According to PBEsol+SOC, a zirconium atom occupying a strontium lattice site in strontium tungstate (SrWO$_{4}$) in C2/c (1 in every 4 substituted) (remark: doubtful: the moment doesn't fit the electron count, so bands are partly filled on this k-mesh) has a total spin magnetic moment of the cell of 0.885 μ_B, a largest single-site spin moment (m$_{max}$) of 0.527 μ_B and a maximum absolute local orbital moment of 0.102 μ_B.
At the TASK level, a rhenium atom occupying a gallium lattice site in hexagonal InGaO$_{3}$ in P6$_{3}$/mmc (25% Re substitution) (remark: doubtful: the moment doesn't fit the electron count, so bands are partly filled on this k-mesh) shows a total spin magnetic moment of the cell of 1.065 μ_B and a largest single-site spin moment (m$_{max}$) of 0.931 μ_B.